Calculations on the aqueous oxidation of the Si-P bond of SiH2(OH)-PH2 (a cluster model of phosphorus-doped silicon) by H2O2 with HCl (3 additional explicit waters, 1 M preassociated etchant, alternative (not the lowest) path, multistep oxidation) with ωB97M-V/C-PCM//B3LYP-D4 (remark: this method missed its lab check) yield a largest free energy barrier at 25 °C measured from the reactants or any preceding minimum of 90.5 kJ/mol.
Calculations on thermal ALD of NiAl on Al/Ni-terminated NiAl(110) from Ni(EtCp)2, then Al(CH3CH(CH2)CH3)3 (doses: 10 Pa for 2 s then 100 Pa for 10 s, with 5 s purges) with a mean-field microkinetic model on rev-vdW-DF2 (worse than guessing on published processes) (remark: this model missed its lab check; growth from the precursor alone may be false; the model has no sink for the precursor's carbon, so any that stays limits growth; no growth of NiAl, with solid C favoured; that may be false, as this functional puts deposition too far uphill) yield a net areal density of Al atoms added per cycle at 300 °C of 0.022 atoms/nm² and a net areal density of Ni atoms added per cycle at 300 °C of 0.00 atoms/nm².
Calculations on a single chlorine atom on a pristine suspended single-layer 1H-MoS2 membrane with RPBE-D3(0) on r2SCAN+rVV10 geometries (remark: r2SCAN+rVV10 missed the one such barrier measured; bonds of the sheet break open; new bonds form within the sheet; the atom probably desorbs more easily than it passes; partly strain, at r2SCAN+rVV10's lattice constant) yield an energy barrier from its landing spot through the sheet to the opposite side of 8.05 eV.
Calculations on a Re-on-Ga substitution (ReGa) in monoclinic gallium oxide (charge +2, spin 1, on the Ga site with 6 O at a mean 2.00 Å, about C1 symmetry, nucleus: Ga with 4 O at 1.82 to 1.87 Å, 3.4 Å from the atom with the most spin) with HSE06 yield a ⁶⁹Ga nuclear quadrupole coupling eQV_zz/h of 20.7 MHz, an asymmetry parameter η of 0.10, a N↑ − N↓ in the atom's Voronoi cell of 0.007 electrons, a s-orbital spin population in the atom's PAW sphere of 0.003 electrons, a spin-up minus spin-down p occupation in the atom's PAW sphere of 0.004 electrons and an integrated d spin density inside the atomic PAW sphere of 0.002 electrons.